Mg3AuAg2 intermetallic (P4/mmm) by PET-OMAD-S (machine-learned potential) → heat of formation -0.4 eV/atom
Rb2CdSbH (P2_1/m), (010) slab, 7.1 Å thick layer by HISS+SOC → E_vac − E_CBM 1.6 eV
vanadium cobalt silicide VCo2Si3 (R3m), (11-20) slab, 3.7 Å thick layer by LDA (remark: doubtful: it includes the strain energy of another functional's geometry) → surface energy per unit area 2.4 J/m²
Sc4RuCo intermetallic (I422), (100) slab, 15.6 Å thick layer by HSE06 (remark: doubtful: it includes the strain energy of another functional's geometry) → surface energy per unit area 1.2 J/m²
hafnium zirconium gold germanide HfZrAu2Ge4 (P4mm), Au_Hf⁰ defect, 32-atom supercell by r2SCAN → average outward displacement of the defect's nearest neighbors 0.028 Å, largest displacement of a host atom 0.135 Å
AgBS2 (R3c), As_S defect (4-fold site), 1/12 substitution by PBEsol → computed largest Eg near the Fermi energy 1.235 eV, computed E_LUMO − E_HOMO 0.000 eV
Pb2SSe (P4/nmm), (100) slab, 13.0 Å thick layer by HSE06 → ionization energy 4.8 eV
LaRhPdSbAs, thin film exposing the (100) face, thickness: approx. 9 Å, indexing: ordered cell, substitution: Ni for outermost Rh by HSE06 → average DOS within approximately ±0.2 eV of the Fermi level 0.404 states/eV per atom
FeCoPd6 intermetallic (P4/mmm), Ir_Co defect, 1/4 substitution by PBEsol (remark: doubtful) → energy of substitution 0.3 eV
PtPd4Cu4 intermetallic (I4/mmm) by EAM (force field) → atomic volume 13 Å³/atom
FeZrBr6 (C2/m), In substituting for Fe, 1 in 4 by LDA (remark: doubtful: it includes the strain energy of another functional's geometry) → energy of substitution -0.9 eV
MgTi2Nb (P4/mmm), (110) surface, 4.7 Å film by HSE06 → computed band gap Eg 0.0 eV
Ir4Co5 intermetallic, thin film exposing the (110) face, approx. thickness: 11 Å, orientation: {100} (parent cubic basis), substitution: Ru for outermost Co by PBEsol → average nearest-neighbor distance 2.531 Å, vertical distance between the top and bottom atoms 9.240 Å, distance from a substituted site to the nearest host atom in the film 2.548 Å
indium gold antimonide InAu5Sb2 (P2_1/m) by r2SCAN → average DOS within approximately ±0.4 eV of the Fermi level 0.337 states/eV per atom
magnesium zinc sulfide Mg3Zn4S7 (Cm), F_i⁰ defect, supercell size: 42 atoms, reference: pure elements by r2SCAN → defect formation energy -2.2 eV
magnesium carbide Mg2C3 (C2/m), Ca_Mg defect, 1/24 substitution by LDA (remark: doubtful: it includes the strain energy of another functional's geometry) → energy of substitution -0.7 eV
lanthanum titanium oxide La4Ti3O12 (R-3), Bi_Ti defect (site 2 of 2), 1/6 substitution by r2SCAN → total spin magnetic moment of the cell 1 μB, highest spin moment of any atom 0.182 μB
BaPt4In intermetallic (F-43m), V_In⁰ defect, 24-atom supercell by rMS-RPBEl → average DOS within approximately ±0.4 eV of the Fermi level 0.438 states/eV per atom
ScPdZn4 (F-43m), neutral Pd-on-Sc antisite, 24-atom cell, from the pure elements by r2SCAN+SOC → defect formation energy -0.1 eV
mitrofanovite Pt3Te4 (R-3m), Pd substituting for Pt (next to 6 Te), 16.7% Pd by r2SCAN+D3(BJ) → average DOS within approximately ±0.4 eV of the Fermi level 0.321 states/eV per atom
Zr2InAl intermetallic (I-4m2), (100) slab, 6.2 Å thick layer by BLYP → average DOS within approximately ±0.2 eV of the Fermi level 0.988 states/eV per atom
AuI (C2/m), sheet, 1 layer by PBEsol+D3(BJ) → electron effective mass 1.09 m₀
WPd12 intermetallic (Im-3), (001) slab, 7.3 Å thick layer by PBEsol → WF 5.1 eV
Hf4Zr4Mo3WIr4 (P-43m) by PBEsol → heat of formation -0.5 eV/atom